First-principles data

DFT (r2SCAN) run on HfFe3 (P63/mmc) finished: bulk modulus = 159 GPa